DFT results

At the rev-vdW-DF2 level, Al(CH3CH(CH2)CH3)2Cl adsorbed on the Al-terminated NiAl(100) surface (remark: this method missed its lab check on binding energies) shows a ΔG_ads (harmonic approximation, 200 °C, 10 Pa) of -0.87 eV, a ΔG_ads (harmonic approximation, 300 °C, 10 Pa) of -0.58 eV and a ΔG_ads (harmonic approximation, 400 °C, 10 Pa) of -0.29 eV.